Calculated properties

| Crystal | Symmetry | Functional | Result |
|---|---|---|---|
| Fe3Al2Sn | P-3m1 | LDA (VWN) | electronic density of states near the Fermi level (within about 0.2 eV) 1.056 states/eV per atom; spin polarization near E_F -45.84 %; largest atomic spin magnetic moment 0.403 μB |
| HfTiCN | R3m, #160 | HSE06 | electronic density of states near the Fermi level (within about 0.2 eV) 0.231 states/eV per atom; average Fermi velocity 8.286 10⁵ m/s |
| YPt5Al2 | I4/mmm, #139 | HSEsol | electronic density of states near the Fermi level (within about 0.2 eV) 0.162 states/eV per atom |
| vacancy-ordered double perovskite Rb2WCl6 | Fm-3m | PBEsol | electronic density of states near the Fermi level (within about 0.2 eV) 1.166 states/eV per atom; G_Hill 7.73 GPa; Young's modulus E in the Hill approximation 19.77 GPa; second-order elastic constant C11 22.34 GPa; second-order elastic constant C12 11.09 GPa; second-order elastic constant C44 9.57 GPa |
| ordered Sn0.25Si0.75 | Pmma, #51 | optB86b-vdW | electronic density of states near the Fermi level (within about 0.2 eV) 0.117 states/eV per atom |
| CsCl-type YCd | - | PBEsol | electronic density of states near the Fermi level (within about 0.2 eV) 1.150 states/eV per atom; average Fermi velocity 3.045 10⁵ m/s; Drude plasma energy ħω_p averaged over directions 4.048 eV; ρ × λ (directional average) 11.85 10⁻¹⁶ Ω m² |
| MgNbAl4 | F-43m, #216 | HSE06 | electronic density of states near the Fermi level (within about 0.2 eV) 0.540 states/eV per atom |
| Hf3ZrN2 | Amm2 | mBEEF | electronic density of states near the Fermi level (within about 0.2 eV) 0.406 states/eV per atom |